[PBEsol] Mg2CoZn3 (R-3m), +2.4% shear deformation between [11-20] and [1-100]: density of states within about 0.2 eV of the Fermi level = 0.509 states/eV per atom, energy relative to the unstrained cell = 1.478 meV/atom, shear stress = 1.320 GPa
[PBEsol] Mn3Co2PtNi2 (Fmm2), +1.2% biaxial strain in the (001) plane (remark: doubtful): density of states within about 0.4 eV of the Fermi level = 1.182 states/eV per atom, largest spin moment on one atom = 2.839 μB, energy relative to the unstrained cell = 3.465 meV/atom, mean in-plane stress, positive in tension = 3.880 GPa
[PBEsol+D3(BJ)] NaGaGeO4 (I-4) (remark: doubtful: it relaxed to a cell whose proportions differ from the given one's by over 8%): lowest optical phonon at the zone centre (negative if imaginary) = 152.7 cm⁻¹
[PBEsol] BiSO (I4/mmm) (remark: without LO-TO splitting): top optical phonon = 506 cm⁻¹